DFT results

Experimentally, BaF2 (phase not stated) has a band gap of 10.75 eV (4.2 K, direct, from n = 1, 2 exciton series extrapolation, exciton series in ε2). Calculations on orthorhombic barium fluoride with r2SCAN+rVV10 yield a calculated band gap of 7.71 eV. Calculations on OsCrCd2O6 (space group R3, rhombohedral) with DFT (r2SCAN) yield a V/N of 12.0 Å3/atom. Calculations on Li2TaB4 (space group P6/mmm) with DFT (r2SCAN) yield a net magnetic moment μ of 0.00 μB per atom. Calculations on Sn3Zn3CsCl13 (space group P63, hexagonal) with DFT (r2SCAN) yield a volumetric mass density of 3.16 g/cc, an energy above the convex hull of competing phases of 30 meV per atom and an atomization energy per atom of 2.94 eV per atom. Calculations on Na2ScInBr6 (space group P-3) with r2SCAN+rVV10 yield a volumetric mass density of 3.75 g/cc, an energy above the convex hull of competing phases of 25 meV per atom and an atomization energy per atom of 3.43 eV per atom. Calculations on Cd3KCs2P3 (space group P-62m, hexagonal) (temperature: 300) with Boltzmann equation in r2SCAN yield an isotropic average of the lattice thermal conductivity tensor at 300 K (Boltzmann transport, r2SCAN meta-GGA) of 0.87 W/m·K. With DFT (PBE), we obtain for Ni3LuSrSi5 (space group Ima2, orthorhombic) an E_f of -0.62 eV per atom. Calculations on VNbMgB6 (space group P-6m2, hexagonal) with DFT (r2SCAN) yield an E_f of -0.58 eV per atom.